First-principles data

1. monoclinic WPtSe₄ [P2/m, monoclinic], P = 1 GPa: optB88-vdW mean density of states in a window of roughly ±0.2 eV centred on E_F 0.561 states/eV per atom
2. cubic AlGaW₆ [Pm3̄, cubic]: PBE mean density of states in a window of roughly ±0.2 eV centred on E_F 0.388 states/eV per atom
3. monoclinic Ti₃HfSi₃Ge [Pm, monoclinic]: r2SCAN+SOC mean density of states in a window of roughly ±0.2 eV centred on E_F 0.330 states/eV per atom
4. cubic ruthenium metal [Fm3̄m, cubic]: r2SCAN mean density of states in a window of roughly ±0.2 eV centred on E_F 1.044 states/eV per atom, ⟨v_F⟩ 7.057 10⁵ m/s, G_Hill 191.8 GPa, VRH Young's modulus 482.8 GPa, VRH Poisson's ratio 0.259, longitudinal acoustic velocity (polycrystalline average) 6.912 km s⁻¹ [lab value: Ru (P63/mmc): Young's modulus = 413.7 GPa (annealed), longitudinal speed of sound = 6530 m/s; Ru (hcp, P63/mmc): shear modulus = 173 GPa, Poisson's ratio = 0.25]
5. orthorhombic Sn₂Ag₅Pd [Pmm2, orthorhombic], (100) biaxial strain, ε = +3%: PBE (remark: doubtful) mean density of states in a window of roughly ±0.2 eV centred on E_F 0.281 states/eV per atom, energy relative to the unstrained structure 12.16 meV atom⁻¹
6. tetragonal NbZrO₄ [P4̄m2, tetragonal], (001) biaxial strain, ε = -0.75%: PBEsol (remark: doubtful: the average over energy may be far from the value at the Fermi level itself, and can even change the other way) mean density of states in a window of roughly ±0.2 eV centred on E_F 0.638 states/eV per atom
7. tetragonal MoW₂ [I4/mmm, tetragonal]: PBEsol mean density of states in a window of roughly ±0.2 eV centred on E_F 0.514 states/eV per atom, ⟨v_F⟩ 7.342 10⁵ m/s
8. rhombohedral Bi₂Pd₄ZrCa [R3̄m, rhombohedral]: LAK mean density of states in a window of roughly ±0.2 eV centred on E_F 0.198 states/eV per atom
9. trigonal vanadium diselenide [P3̄m1, trigonal]: LDA mean density of states in a window of roughly ±0.2 eV centred on E_F 0.794 states/eV per atom, ⟨v_F⟩ 3.083 10⁵ m/s, maximum local spin moment 0.000 μB
10. trigonal Sn₆O [P3̄1m, trigonal]: rev-vdW-DF2 mean density of states in a window of roughly ±0.2 eV centred on E_F 0.547 states/eV per atom
11. Au [Im-3m]: PBEsol (remark: doubtful) mean density of states in a window of roughly ±0.2 eV centred on E_F 0.282 states/eV per atom
12. tetragonal AgCuCl₂ [P4/mmm, tetragonal], using the NaAgCl₂ cell parameters: LDA (remark: doubtful) mean density of states in a window of roughly ±0.2 eV centred on E_F 0.059 states/eV per atom